Simulation summary

## cubic pyrochlore Ca2Nb2O7(110) with a cubic pyrochlore Ca2Ta2O7(110) overlayer
r2SCAN+rVV10 results
W_sep: 2.97 J m-2
minimum distance across the interface d_min: 1.86 Å
dipole potential step across the interface: 0.0390 eV

## Fm-3m GdSb(100) on P-4m2 HgCdTe2(001) [zincblende (100)]
r2SCAN+rVV10 results
remark: this method failed a lab check: work of separation
W_sep: 0.854 J m-2

## orthorhombic ZnCl2(110) with an orthorhombic AlGaN2(010) [wurtzite (10-10)] overlayer
r2SCAN+rVV10 results
W_sep: 0.935 J m-2
minimum distance across the interface d_min: 1.92 Å
dipole potential step across the interface: -0.160 eV

## fluorite-structured BaF2(110) with an Au(111) overlayer
r2SCAN+rVV10 results
remark: this method failed a lab check: a work of adhesion's change between two substrates
W_sep: 0.400 J m-2
effective work of adhesion min(W_sep, 2γ_metal): 0.397 J m-2
angle of contact: 133 degrees

## tetragonal BaTiO3(100) with a cubic MgSe2(100) overlayer
r2SCAN+rVV10 results
W_sep: 0.613 J m-2
minimum distance across the interface d_min: 1.99 Å
dipole potential step across the interface: 0.651 eV

## cubic Co2MnSi(110) with a hexagonal PtSn(10-10) overlayer
r2SCAN+rVV10 results
W_sep: 2.59 J m-2
minimum distance across the interface d_min: 2.41 Å
contact potential difference Φ(film) − Φ(substrate): -0.203 eV

## cubic LiI(100) with a cubic CaF2(110) overlayer
r2SCAN+rVV10 results
W_sep: 0.553 J m-2
minimum distance across the interface d_min: 1.83 Å
dipole potential step across the interface: -1.66 eV

## trigonal Ag2BaS2(0001) with a rhombohedral GeSb2Te4(0001) overlayer
r2SCAN+rVV10 results
W_sep: 0.538 J m-2
minimum distance across the interface d_min: 2.84 Å
dipole potential step across the interface: -0.385 eV